Ge3MgZn2 (Cmmm); OFR2; formation energy 0.2 eV atom⁻¹
BO4Ta (F-43m); SCAN; formation energy -2.8 eV atom⁻¹
HfNNb (Cmmm); r2SCAN-L; formation energy -1.1 eV atom⁻¹
Cd5S2Se2Te (Imm2); AM05 (remark: doubtful: it includes the strain energy of another functional's geometry); formation energy -0.5 eV atom⁻¹
BiNbO4 (bismuth niobate) (I41/amd); r²SCAN (remark: doubtful: two programs disagree under PBEsol); formation energy -2.2 eV atom⁻¹
BrF2Rb (R-3m); vdW-DF3-opt1; formation energy -1.9 eV atom⁻¹
H4S3SeSr2 (Cm); rVV10; formation energy -1.0 eV atom⁻¹
Al2B2GaN5 (R3m); PET-MAD-S 1.6 (machine-learned potential); formation energy -1.0 eV atom⁻¹